Simulation summary

According to r2SCAN+rVV10//rev-vdW-DF2, SiH3SiH2 adsorbed on Co/Si-terminated CoSi(100) precovered with 8.5 Cl per nm² (1.17 nm² cell) (remark: the same calculation in rev-vdW-DF2 missed its lab check on clean surfaces; the surface itself rearranges; the layer rearranges into a higher form than its reference, and a lower one may exist; the slab's lower magnetic state isn't used) has an energy of formation from SiH4(g) and H2(g) of 0.32 eV and a change in E_ads with respect to the pristine surface (positive = less strongly bound) of 3.12 eV.
At the RPBE//rev-vdW-DF2 level, Ru(cymene) adsorbed on Ru(10-15) precovered with 8.9 O per nm² (1.69 nm² cell, cymene: p-cymene) (remark: the same calculation in rev-vdW-DF2 missed its lab check on clean surfaces; the layer has a lower arrangement that the search missed; the search may have missed a lower arrangement of the layer) shows a formation energy with Ru(s), CH4(g) and H2(g) as reference states of 9.64 eV.
According to r2SCAN+rVV10//rev-vdW-DF2, Ru(acac)(CO)2 adsorbed on Al/Ru-terminated RuAl(110) (acac: acetylacetonate) (remark: the same calculation in rev-vdW-DF2 missed its lab check; the slab's lower magnetic state isn't used) has an E_form using solid Ru and CH4, H2O and H2 gases as references of 7.22 eV.
According to optB88-vdW//rev-vdW-DF2, CHOH adsorbed on Ir(211) precovered with 1.8 CH2CHCH2 per nm² (1.09 nm² cell) (remark: the same calculation in rev-vdW-DF2 missed its lab check on clean surfaces) has a ΔEf (vs. CH4(g), H2O(g), H2(g)) of 0.46 eV and a change in E_ads with respect to the pristine surface (positive = less strongly bound) of -0.01 eV.
According to HISS, V_O near the a-La2O3/a-HfO2 interface (at a depth of 4.3 Å in amorphous HfO2 from interface 1, 3-fold coordinated by Hf, EF = E_VBM of a-La2O3, relative to molecular O2) (remark: one site in one model; a nearby site is lower; a lower state of another sort isn't counted; includes a wider rearrangement of the stack; a lower structure may be missing; not checked against measurements) has a ΔHf (q = +2) of 0.46 eV.
According to DFT-r2SCAN, Ti on Si's site near the interface of pseudomorphic Si0.75Ge0.25 on Si(001) (2.0 Å into the Si from interface 1, at a site bonded to 4 Si, Fermi level at the VBM of Si0.75Ge0.25, against hcp Ti and Si) (remark: one site in one model; not checked against measurements) has a ΔHf (q = 0) of 2.07 eV and a ΔHf (q = -1) of 2.57 eV.
According to rev-vdW-DF2, Al(C2H5)(dmap) adsorbed on Al/Cu-terminated η2-CuAl(001) (axes b < c < a) (dmap: 1-dimethylamino-2-propoxide) (remark: this method missed its lab check) has a formation energy referenced to solid Al and gas-phase CH4, H2O, NH3 and H2 of 2.81 eV.
At the HISS level, an O vacancy near the monoclinic-ZrO2(001)/amorphous-SiO2 interface (0.8 Å into the monoclinic ZrO2 from interface 2, at a site bonded to 2 Zr, Fermi level at the VBM of monoclinic ZrO2, against O2 molecules) (remark: one site in one model; not checked against measurements) shows a ΔHf (q = +2) of -2.67 eV, a ΔHf (q = +1) of 1.67 eV, a ΔHf (q = 0) of 6.70 eV, a ΔHf (q = -1) of 12.47 eV and a ΔHf (q = -2) of 18.89 eV.
At the HISS level, W substituting for Hf near the interface of amorphous HfO2 on single-layer WSe2 (2.7 Å into the amorphous HfO2 from interface 1, at a site bonded to 7 O, Fermi level at the VBM of monolayer WSe2, against bcc W and hcp Hf) (remark: one site in one model; includes a wider rearrangement of the stack; a hybrid's energy for a metal is a doubtful reference; not checked against measurements) shows a ΔHf (q = -2) of 11.34 eV.
At the r2SCAN+rVV10//rev-vdW-DF2 level, CH3C(CH2)N adsorbed on Si-terminated CoSi2(111) precovered with 16.1 Si per nm² (1.12 nm² cell) (remark: the same calculation in rev-vdW-DF2 missed its lab check on clean surfaces) shows a ΔEf (vs. CH4(g), NH3(g), H2(g)) of 2.78 eV and a change in E_ads with respect to the pristine surface (positive = less strongly bound) of 0.43 eV.
At the HSE06+D3(BJ) level, V_O near the interface of amorphous HfO2 deposited on monolayer MoS2 (interface 2, 5.0 Å into a-HfO2, site CN = 3 (Hf), εF at VBM of ML-MoS2, μ set by the O2 molecule) (remark: one site in one model; the defect moves or rebonds away from this site; not converged with the cell's size; a lower structure may be missing; not checked against measurements) shows a ΔHf (q = +2) of -1.59 eV.
According to HISS, the La_Si defect near the polar-face SiO2/4H-SiC interface (0.9 Å into the 4H-SiC from interface 2, the C face, (000-1), of 4H-SiC against SiO2, at a site bonded to 4 C, Fermi level at the VBM of 4H-SiC, against double hcp La and Si) (remark: one site in one model; includes a wider rearrangement of the stack; not converged with the cell's size; a hybrid's energy for a metal is a doubtful reference; not checked against measurements) has a ΔHf (q = -2) of 11.00 eV.
According to DFT-HSE06, near-interfacial oxygen vacancy in the Al2O3/Ge(001) system (6.0 Å into the amorphous Al2O3 from interface 2, the lower (001) face of Ge against Al2O3, at a site bonded to 3 Al, Fermi level at the VBM of Ge, against O2 molecules) (remark: one site in one model; includes a wider rearrangement of the stack; not converged with the cell's size; a lower structure may be missing; not checked against measurements) has a ΔHf (q = +2) of 4.16 eV.
At the DFT-HSE06 level, an O vacancy near the interface of HfO2/SiO2 on Si(110) (1.9 Å into the amorphous SiO2 from interface 1, the upper (110) face of Si against SiO2, at a site bonded to 2 Si, Fermi level at the VBM of Si, against O2 molecules) (remark: one site in one model; a nearby site is lower; a lower state of another sort isn't counted; not checked against measurements) shows a ΔHf (q = +1) of 5.69 eV.
At the optB88-vdW//rev-vdW-DF2 level, SiH3 on Ni/Si-terminated NiSi(111) with 2.6 preadsorbed PF3 per nm² (lateral cell area: 1.16 nm²) (remark: the same calculation in rev-vdW-DF2 missed its lab check on clean surfaces) shows an energy of formation from SiH4(g) and H2(g) of -0.93 eV and a change in E_ads with respect to the pristine surface (positive = less strongly bound) of -0.05 eV.
At the DD-PBE0 level, the O-site F dopant in amorphous InGaZnO (In/Ga/Zn = 1/4/1) (O site, d(O–Ga) = 1.81, 1.91 Å and d(O–In) = 2.12 Å in the pristine structure, EF = E_CBM, chemical potentials from ½F2 and ½O2) (remark: a learned potential made the glass; not checked against measurements; one site in one model) shows a charged-state formation energy (q = +1) of -0.59 eV.
At the DFT-HSE06 level, interstitial H near the interface of SiO2 on relaxed Si0.75Ge0.25(001) (8.6 Å into the Si0.75Ge0.25 from interface 1, bonded to 2 Si at charge +1, bonded to 1 Si at charge -1, Fermi level at the VBM of Si0.75Ge0.25, against H2 molecules) (remark: one site in one model; not checked against measurements) shows a ΔHf (q = +1) of 1.00 eV and a ΔHf (q = 0) of 1.75 eV.
According to DFT-r2SCAN, interstitial F near the interface of amorphous HfO2 on amorphous InGaZn4O7 (0.4 Å into the amorphous InGaZn4O7 from interface 2, bonded to 2 Hf at charge +1, bonded to 1 Hf at charge -1, Fermi level at the VBM of amorphous InGaZn4O7, against F2 molecules) (remark: one site in one model; its depth differs with its charge; not checked against measurements) has a ΔHf (q = -1) of -0.86 eV.
According to HISS, an O vacancy in amorphous In-Sn oxide (In:Sn = 1:1) (mean over sites, Fermi level at the conduction band minimum, against ½O2) (remark: a learned potential made the glass; not checked against measurements) has a charged-state formation energy (q = +2) of 3.21 eV.
At the rev-vdW-DF2 level, CH2CH2I on Br-precovered Mo(110) (5.3 Br/nm²) (lateral cell area: 1.12 nm²) (remark: this method missed its lab check on clean surfaces; the layer rearranges into a higher form than its reference, and a lower one may exist; an adsorbed state may be short-lived) shows a ΔEf (vs. CH4(g), HI(g), H2(g)) of 1.04 eV and a change in E_ads with respect to the pristine surface (positive = less strongly bound) of 0.18 eV.
According to DFT-HSE06, the H interstitial near the interfaces of a ZrO2/SiO2/Si(001) gate stack (1.0 Å into the amorphous ZrO2 from interface 3, the second interface of SiO2 with ZrO2, bonded to 1 O at charge +1, bonded to 2 Zr at charge -1, Fermi level at the VBM of Si, against H2 molecules) (remark: one site in one model; not converged with the cell's size; its depth differs with its charge; not checked against measurements) has a ΔHf (q = -1) of 0.84 eV.
According to r2SCAN+rVV10//rev-vdW-DF2, Al(N(CH3)2) adsorbed on Al/Rh-terminated RhAl(110) precovered with 4.0 Cl per nm² (lateral cell area: 1.01 nm²) (remark: the same calculation in rev-vdW-DF2 missed its lab check on clean surfaces) has an E_form using solid Al and CH4, NH3 and H2 gases as references of 0.23 eV and a change in E_ads with respect to the pristine surface (positive = less strongly bound) of 0.16 eV.
At the r2SCAN+rVV10//rev-vdW-DF2 level, atomic Al adsorbed on Al-terminated Al3Ti(110) precovered with 5.7 Al(CH3) per nm² (lateral cell area: 1.4 nm²) (remark: the same calculation in rev-vdW-DF2 missed its lab check on clean surfaces; the layer rearranges into a lower form than its reference; the search may have missed a lower arrangement of the layer) shows an E_f vs. bulk Al of -0.16 eV and a change in E_ads with respect to the pristine surface (positive = less strongly bound) of -0.23 eV.
At the HSE06+D3(BJ) level, interstitial O near the interface of amorphous Al2O3 on monolayer MoS2 (0.2 Å into the monolayer MoS2 from interface 1, bonded to 1 S at charge 0, bonded to 1 Al + 1 S at charge -2, Fermi level at the VBM of monolayer MoS2, against O2 molecules) (remark: one site in one model; includes a wider rearrangement of the stack; not converged with the cell's size; not checked against measurements) shows a ΔHf (q = 0) of -0.56 eV, a ΔHf (q = -1) of 1.57 eV and a ΔHf (q = -2) of 3.81 eV.
At the DFT-HSE06 level, oxygen interstitial near the heterointerface of an amorphous HfO2 film on amorphous In2O3 (1.7 Å into the amorphous HfO2 from interface 2, bonded to 2 In + 1 O at charge +2, bonded to 2 Hf + 1 In at charge -2, Fermi level at the VBM of amorphous In2O3, against O2 molecules) (remark: one site in one model; not converged with the cell's size; not checked against measurements) shows a ΔHf (q = 0) of 0.93 eV.
At the optB88-vdW//rev-vdW-DF2 level, CCHCHCC/D0_23-ZrAl3(110) (Al-terminated) (remark: the same calculation in rev-vdW-DF2 missed its lab check) shows an energy of formation from CH4(g) and H2(g) of 6.64 eV.
According to DFT-HSE06, H interstitial close to the Ge(110)/GeO2 interface (5.6 Å into the amorphous GeO2 from interface 2, bonded to 1 O at charge +1, bonded to 1 O at charge -1, Fermi level at the VBM of Ge, against H2 molecules) (remark: one site in one model; not checked against measurements) has a ΔHf (q = +1) of 0.01 eV.
According to optB88-vdW//rev-vdW-DF2, Rh(CF3C(O)CC(CF3)O)(CO)2 adsorbed on Rh(100) (remark: the same calculation in rev-vdW-DF2 missed its lab check) has a formation energy referenced to solid Rh and gas-phase CH4, H2O, HF and H2 of 10.22 eV.
According to DFT-HSE06, an O vacancy in amorphous In-Hf oxide (In:Hf = 5:1) (mean over sites, Fermi level at the conduction band minimum, against ½O2) (remark: a learned potential made the glass; not checked against measurements; some of its traps are shallow in r2SCAN, and may ionise in a larger cell) has a charged-state formation energy (q = 0) of 3.43 eV.
According to DFT-r2SCAN, gallium substituting for silicon near the interface of amorphous SiO2 on amorphous InGaZnO4 (0.3 Å into the amorphous SiO2 from interface 2, at a site bonded to 4 O, Fermi level at the VBM of amorphous InGaZnO4, against α-Ga and Si) (remark: one site in one model; not checked against measurements) has a ΔHf (q = 0) of 4.92 eV and a ΔHf (q = -1) of 5.01 eV.
At the RPBE//rev-vdW-DF2 level, atomic Si adsorbed on Si-terminated Mo3Si(110) precovered with 8.9 Si per nm² (lateral cell area: 1.35 nm²) (remark: the same calculation in rev-vdW-DF2 missed its lab check on clean surfaces) shows an energy of formation from SiH4(g) and H2(g) of -0.03 eV and a change in E_ads with respect to the pristine surface (positive = less strongly bound) of 0.27 eV.
According to optB88-vdW//rev-vdW-DF2, CH3CCHCCH(ads) on NiAl(100) with Al termination (remark: the same calculation in rev-vdW-DF2 missed its lab check) has an energy of formation from CH4(g) and H2(g) of 4.15 eV.